Simulation summary

According to r2SCAN meta-GGA, the neutral Mg vacancy in Li₃Mg₅PbBi₃ (space group R3m, rhombohedral) (Mg-rich) has a formation energy E_f of 1.31 eV.
At the the study of adsorption in HSE06+D4 (starting from r²SCAN's structures) level, a Ru₃Al₂B₂(1 1 1) slab (space group Cmmm, orthorhombic) shows a H* adsorption energy ΔE_ads (hybrid DFT, HSE06+D4) of -0.72 eV.
At the r2SCAN meta-GGA level, the (110) surface of NiGa2O4 (space group Imma) shows a ΔE_ads(NH₃) at the r²SCAN level of -1.43 eV.
At the r²SCAN+rVV10 level, an YCuTeSe(0 1 1) slab (space group P2₁/c, monoclinic) shows a surface energy per unit area of 0.68 J/m².
At the TASK level, BaSnSi₃O₉ (space group P6̄c2, hexagonal) shows a calculated electronic band gap of 6.23 eV.
At the r²SCAN+rVV10 level, Rb2K2OCl2 (space group I4/mmm) shows a shear modulus of 9 GPa and a modulus of elasticity in tension of 24 GPa.
According to r2SCAN meta-GGA, HgZn₃Se₄ (space group Pmn2₁, orthorhombic) has a density of 6.10 g/cm³, a decomposition energy (negative if stable) of 12 meV atom⁻¹ and a cohesive energy (E_coh) of 2.56 eV atom⁻¹.
At the r2SCAN meta-GGA level, La₃NiPt (space group R3, rhombohedral) shows a shear modulus of 5 GPa and a modulus of elasticity in tension of 14 GPa.